DFT results

Ra, film, in (110) orientation,, about 11 Å thick, with Mo for the outermost Ra
functional: GGA-PBEsol
magnetic moment: 3.34 μB per atom

Cu2Sb-type Mn₂As (0 0 1) surface, 19.0 Å film
functional: r²SCAN
magnetic moment: 2.06 μB per atom